| crystal | space group | case | method | remark | result |
|---|---|---|---|---|---|
| α-aluminum oxide | R-3c, No. 167 | carbon dopant on an oxygen site neighboring the oxygen vacancy, net spin moment: 1 μB for charge -1, 0 μB for charge -2, metastable defect configuration for charge -2 | HISS | - | offset ΔQ of the potential energy curve minima for charge states -1 and -2 2.20 amu^½ Å; largest shift in atomic position between the relaxed -1 and -2 charge states 0.30 angstrom |
| rock-salt magnesia | - | gallium dopant on a magnesium site, spin-polarized, total moment 0 μB at charge state +1 and 1 μB at charge state 0 | r²SCAN | one charge is never the lowest (negative U) | offset ΔQ of the potential energy curve minima for charge states +1 and 0 1.57 amu^½ Å; largest shift in atomic position between the relaxed +1 and 0 charge states 0.15 angstrom |
| diamond cubic silicon | Fd-3m, No. 227 | substitutional nitrogen dopant neighboring carbon in an interstitial position, spin-polarized, total moment 1 μB at charge state 0 and 0 μB at charge state -1 | r²SCAN | - | offset ΔQ of the potential energy curve minima for charge states 0 and -1 1.16 amu^½ Å; largest shift in atomic position between the relaxed 0 and -1 charge states 0.16 angstrom |
| m-hafnia | - | aluminum dopant on a hafnium site neighboring an aluminum dopant on a hafnium site, net spin moment: 0 μB for charge 0, 1 μB for charge -1, metastable defect configuration for charge -1 | r²SCAN | one charge is never the lowest (negative U) | offset ΔQ of the potential energy curve minima for charge states 0 and -1 4.75 amu^½ Å; largest shift in atomic position between the relaxed 0 and -1 charge states 0.51 angstrom |
| wurtzite aluminum nitride | P6_3mc, No. 186 | tungsten dopant on an aluminum site, spin-polarized, total moment 3 μB at charge state 0 and 4 μB at charge state -1 | r²SCAN | the spin is unsure | offset ΔQ of the potential energy curve minima for charge states 0 and -1 3.09 amu^½ Å; largest shift in atomic position between the relaxed 0 and -1 charge states 0.20 angstrom |
| A-type lanthana | - | antimony dopant on a lanthanum site, spin-polarized, total moment 0 μB at charge state 0 and 1 μB at charge state -1 | HISS | one charge is never the lowest (negative U) | offset ΔQ of the potential energy curve minima for charge states 0 and -1 6.91 amu^½ Å; largest shift in atomic position between the relaxed 0 and -1 charge states 0.54 angstrom |
| HZO (HfZrO4) | Pc, No. 7 | antimony dopant on a hafnium site, net spin moment: 1 μB for charge -2, 0 μB for charge -3, metastable defect configuration for charge -2 | r²SCAN | one charge is never the lowest (negative U); the same atoms are lower as another defect | offset ΔQ of the potential energy curve minima for charge states -2 and -3 4.87 amu^½ Å; largest shift in atomic position between the relaxed -2 and -3 charge states 0.44 angstrom |